| compound | symmetry | case | functional | remark | result |
|---|---|---|---|---|---|
| the Al vacancy on Al-terminated Os2Al3-type Ru2Al3(101) | - | ideal cut, lowest-energy termination | RPBE | the same calculation in r2SCAN missed its lab check on pure metals' adatoms; this ideal face wouldn't be stable in equilibrium; uses lower magnetic states in which it wasn't relaxed | migration barrier along [010] 1.07 eV; effective diffusion barrier along [010], formation energy plus migration barrier, stoichiometric crystal at 300 °C 1.87 eV; migration barrier perpendicular to [010] 1.62 eV; diffusion activation energy Q = E_f + E_m across [010], stoichiometric crystal at 300 °C 2.43 eV |
| Si(110) with a monolayer of F (one on each outermost Si atom) | - | etch step (*Si)(*SiF)SiF2 + H(g) → (*Si)SiHF2 + *SiF• (H• breaking the Si-Si chain bond; once the site has reacted with 1 F2), lateral cell size: 1.25 nm² | r²SCAN+rVV10 | - | d(Si–H) of the new bond in the product 1.47 Å |
| gas-phase reaction [InH2Me]2 → 2 InH2Me | - | - | CCSD(T)//PBE0-D3(BJ) | not checked against measurements | enthalpy of dissociation at 298 K 99.0 kJ/mol |
| amorphous indium gallium zinc oxide with an atomic ratio of In:Ga:Zn = 1:2:1 | - | O atom (bonded to 2 In and 1 Ga; 3.06 Å from the defect) at an O vacancy holding one H (charge -1; as H on metal; the missing O was bonded to 1 In and 2 Ga; nearest metals In at 1.6 Å, Ga at 1.7 Å, Ga at 2.0 Å, Zn at 3.4 Å and In at 3.8 Å) | DFT (r2SCAN) | not checked against measurements; a learned potential made the glass; metals trap two of the electrons, and in HSE06 such forms are almost never as stable as charge +1; without the cell's charged background, about 0.2 eV higher per unit of positive charge; with the core hole its sign may differ | O 1s binding energy shift without final-state effects, relative to the O average in the defect-free film -0.19 eV; initial-state O 1s core-level binding energy shift relative to the same atom in the defect-free structure -0.06 eV |
| near-interface Ge dangling bond (back bonds: 2 Ge, 1 O) in Al2O3 on Ge(001) | - | 0.3 Å into the Ge from interface 2, the lower (001) face of Ge against Al2O3, total charge 0, reaction: Ge• + HF → Ge-F + H | DFT (r2SCAN) | one path at one site in one model; the released atom ends up bonded, not free; the start was held apart, and is no minimum; a doubtful saddle; no saddle lies above both ends; only H's modes are counted; not checked against measurements | zero-point energy correction to the forward activation energy, with hydrogen 0.000 eV; ΔE_ZPE‡ (forward, D) 0.000 eV; zero-point contribution to the barrier of the back reaction with hydrogen -0.036 eV; ZPE(transition state) − ZPE(final state) for deuterium -0.026 eV; ΔE_ZPE (reaction, H) 0.036 eV; zero-point energy contribution to ΔE of reaction, with deuterium 0.026 eV |
| hydroxylated monoclinic ZrO2(-111) with 4.5 bridging OH nm⁻² | - | reaction [C5H13O2Si]* + Ru(tmm)(CO)3 → [C5H13O2Si]Ru(tmm)(CO)2* + CO (Ru(tmm)(CO)3 = tricarbonyl(trimethylenemethane)ruthenium) at a full inhibitor layer of trimethoxy(propyl)silane (bound by Si(nPr)(OMe)3 + H* → SiC5H13O2* + CH4O; 2.3 per nm²), 1.33 nm² periodic slab model | r²SCAN+rVV10 | not checked against measurements; from a constrained structure, not a true saddle | energy of the transition state with respect to the separated reactants 4.02 eV; E_TS − E_IS, with the adsorbed state as initial state (IS) 4.55 eV |
| GaN | P6_3mc | wurtzite-type, stretched along [10-10] with transverse and shear stresses relaxed to zero | DFT (r2SCAN) | - | transverse strain along [-12-10] at 15% tensile strain -2.6 %; transverse strain along [-12-10] at 17.5% tensile strain -2.7 %; transverse strain along [-12-10] at 20% tensile strain -2.5 %; transverse strain along [-12-10] at 22.5% tensile strain -1.5 % |
| strontium-doped tetragonal ZrO2 (space group P42/nmc) with Sr on 3.12% of its cation sites and compensating vacancies on 1.56% of its O sites | - | coherent with the (001) plane of the polar phase at +1% biaxial strain, in its own most stable orientation, one SQS supercell (Zr31SrO63) | r²SCAN+rVV10 | the tetragonal cell is distorted, and is tetragonal only on average | effective coordination number of Sr 6.7; average length of bonds to Sr 2.468 Å; effective coordination number of Zr 6.2; average length of bonds to Zr 2.138 Å; effective coordination number of O 3.1; average length of bonds to O 2.142 Å |
| AlMeCl2 adsorbed on Ru(0001), with a quarter layer of O in hcp hollows (2×2) | - | coverage 0.99 per nm², intact | vdW-DF2 | - | shortest bond from adsorbate Al to surface O 1.84 Å |
| rutile TiO2 with 2 Al_Ti and 1 V_O per 8-f.u. cell | - | lowest-energy config. found, (110) film strained to match SnO2, s.g. P1, ideal rutile axes a ≤ b | DFT (LDA) | the same calculation in PBEsol on the r2SCAN+rVV10 structure missed its lab check | electronic dielectric constant along a 5.20; optical dielectric constant along the b axis 5.46; c-axis electronic dielectric constant 5.88 |
| isolated Ir adatom at an Sb-alloyed B-type step edge on Ir(111) (Sb in alternate edge sites) | - | - | transition-state theory on PBEsol with r²SCAN+rVV10's prefactor | the same calculation in r2SCAN+rVV10 missed its lab check on barriers; the adatom is metastable, as it's lower once it enters or rearranges the surface; the added element's arrangement is assumed; the prefactor is assumed, and may be tenfold off | Γ_ex per path for step descent at 25 °C 4000 s⁻¹; Γ_ex per path for step descent at 100 °C 230000 s⁻¹; Γ_ex per path for step descent at 250 °C 2.3e+07 s⁻¹; Γ_ex per path for step descent at 400 °C 3e+08 s⁻¹ |
| amorphous ternary oxide containing indium and zinc in a mole ratio of 1 to 5 | - | O atom (bonded to 4 Zn; 2.89 Å from the defect) at an O vacancy (charge +2; the missing O was bonded to 2 In and 2 Zn; nearest metals In at 1.8 Å, Zn at 2.2 Å, Zn at 2.5 Å, In at 2.9 Å and Zn at 3.2 Å) | DFT (r2SCAN) | such values missed their lab check; a learned potential made the glass | ¹⁷O quadrupolar coupling constant C_Q -2.07 MHz; asymmetry parameter η of the electric field gradient tensor 0.70 |
| gaseous SnMe3(NHtBu) | - | name: (tert-butylamido)trimethyltin | ωB97M-V without VV10//ωB97X-D3(BJ) | - | permanent electric dipole moment 0.68 D |
| gas-phase dissociation Se(vinyl)Cl → SeCl + C2H3 | - | - | ωB97M-V//ωB97X-D3(BJ) | not checked against measurements | D_0 3.00 eV |
| Ni(111) with an adatom | - | reaction Ni(PF3)* + PF3(g) → Ni(PF3)2* at the added Ni atom (originally bonded to 3 Ni), 1.30 nm² cell | rev-vdW-DF2//r²SCAN+rVV10 | not checked against measurements; a state may be metastable | ligand uptake energy (negative = exothermic) -1.44 eV |
| tmeda adsorbed on Ni/Si-terminated NiSi(111) | - | tmeda: tetramethylethylenediamine | rev-vdW-DF2 | this method missed its lab check | surface binding energy of the adsorbate, E_b (negative if bound) -1.73 eV; ΔE_f (vs. CH4(g), NH3(g), H2(g)) 4.02 eV |
| Zn in place of one Rh atom 1.2 Å below the Rh(110) surface | - | - | rev-vdW-DF2 | - | Zn z-coordinate relative to the top atoms of the clean slab (positive towards vacuum) -1.18 Å; off-centre displacement of the zinc atom 0.03 Å; minimum Zn–Rh interatomic distance 2.61 Å; AIM atomic charge q_Zn 0.45 e; max. host atom displacement 0.02 Å |
| Al(N(CH3)2)(Me-amd) adsorbed on Al/Co-terminated CoAl(110) | - | Me-amd: N,N'-dimethylacetamidinate | rev-vdW-DF2 | - | shortest Al–Co bond length between adsorbate and surface 2.31 Å; nearest-neighbour distance from adsorbate Al to surface Al 2.81 Å; shortest N–Al bond length between adsorbate and surface 2.08 Å; largest Al-N bond length inside the adsorbate 1.95 Å; largest C-N bond length inside the adsorbate 1.48 Å; r(Al–C) within the adsorbate 2.35 Å |
| atomic molybdenum adsorbed on suspended monolayer 2H-MoS2 subjected to 2% equibiaxial tension | - | - | hybrid DFT (HSE06) | the same atoms are lower as another defect; such sites, shapes and spins missed their lab check | total magnetic moment (spin only) in charge state +1 5 μB; total magnetic moment (spin only) in charge state -1 1 μB |
| aqueous [In(CHN4)(H2O)5]²⁺ | - | octahedral, singlet, ligand bound by 1 ring N; ligand, in any protonation state: tetrazolate | B3LYP-D4/C-PCM with no outer waters | - | maximum harmonic frequency ω_max 3793 cm^-1 |
| non-crystalline SiO2 with 4.1 surface OH per nm² | - | reaction O-H* + O-Mo(NtBu)2(NMe2)* → (O)2Mo(NtBu)2* + HNMe2 (later ligand exchange; following O-H* + Mo(NtBu)2(NMe2)2 → O-Mo(NtBu)2(NMe2)* + HNMe2; the grafted Mo is bonded to one O of the surface), 1.45 nm² simulation cell | rev-vdW-DF2//r²SCAN+rVV10 | not checked against measurements; may be largely strain; one patch of a glass that a learned potential made | net reaction energy to the desorbed, separated products 0.70 eV; energy change of reaction up to the adsorbed products 0.04 eV; product desorption energy 0.65 eV |
| O-terminated TiN(111) (1 ML of O on the sites of the next N layer, with H on one third of the O atoms) | - | surface Ti atom (bonded to 3 O, and to Cl of the adsorbate; 0.6 Å above the adsorbate-free surface's top heavy atom) beside adsorbed atomic Cl, coverage = 1.08/nm2 | r²SCAN+rVV10 | an idealized termination; a bond of the surface opens | smallest bond length d(Ti–O) 1.79 Å; longest Ti-O bond distance 1.97 Å; interatomic distance of the Ti-Cl bond (substrate to adsorbate) 2.22 Å |
| WC | P-6m2 | WC prototype, [2-1-10] tensile loading, all other stresses zero | DFT (r2SCAN) | - | transverse strain along [0001] at 1% tensile strain -0.1 %; transverse strain along [0001] at 2.5% tensile strain -0.3 %; transverse strain along [0001] at 5% tensile strain -0.6 %; transverse strain along [0001] at 7.5% tensile strain -0.9 %; transverse strain along [0001] at 10% tensile strain -1.1 %; transverse strain along [0001] at 12.5% tensile strain -1.4 % |
| bare TiC(100) surface | - | surface C atom (bonded to 6 Ti; 2.2 Å below the surface's top heavy atom; one of 13 alike) | RPBE ΔSCF on r²SCAN+rVV10 geometries | its lab check passed, but had no case like this | C 1s XPS peak position on a Fermi-referenced binding-energy scale calibrated with one measured line 281.81 eV; C 1s binding energy shift relative to the substrate peak -0.01 eV |